Compound  Space group  Case  Method  Remark  Result
silicon wet-etch step in which aqueous HF breaks the Si-O bond of the model cluster SiH$_2$(SiH$_3$)-OH  -  3 extra explicit H2O, [etchant] = 1 M, associative pathway  PBE0-D3(BJ)/SMD//B3LYP-D4  this method missed its lab check  ΔG of the reactant complex vs. separated reactants (25 °C) 15.3 kJ mol⁻¹; G(first intermediate, adduct) − G(separated reactants) at 25 °C 53.8 kJ mol⁻¹; Gibbs free energy change from the separated reactants to the second intermediate, an adduct, at 25 °C 13.0 kJ mol⁻¹; relative Gibbs energy of the post-reaction complex (25 °C, separated reactants as zero) 13.2 kJ mol⁻¹
fluorite-type LaH$_2$  Fm-3m  -  r2SCAN + Boltzmann transport with electron-phonon scattering  this method missed its lab check  phonon-limited electrical resistivity at 295 K 21.0 μΩ-cm; λ$_{mfp}$ at 295 K, from ρλ/ρ$_e$-ph 8.27 nm